formula, case, theory, remark, result
amorphous InGaZnO4 (cooled at 3 K/ps), "In atom (bonded to 4 O; to 5 O without the defect; 2.42 Å from the defect) at an O vacancy (charge 0; the missing O was bonded to 1 In, 1 Ga and 2 Zn; nearest metals Zn at 1.7 Å, Ga at 1.8 Å, Zn at 2.3 Å, In at 2.4 Å and Zn at 2.9 Å)", HSE06 on r²SCAN geometries, "such values missed their lab check, which had only other elements; a learned potential made the glass; the sign means little, as η is near 1", ¹¹⁵In NMR quadrupolar coupling parameter C_Q 224 MHz
amorphous InZnO_x (In/Zn = 5/1), "In atom (bonded to 6 O; 3.91 Å from the defect) (the higher in coupling of 2 such) at an O vacancy holding two H (charge 0; as two H on metals; the missing O was bonded to 4 In and 1 Zn; nearest metals Zn at 1.7 Å, In at 2.4 Å, In at 2.6 Å, In at 2.7 Å and In at 2.7 Å)", r²SCAN, "such values missed their lab check, which had only other elements; a learned potential made the glass", ¹¹⁵In NMR quadrupolar coupling parameter C_Q 228 MHz; asymmetry parameter η of the electric field gradient tensor 0.37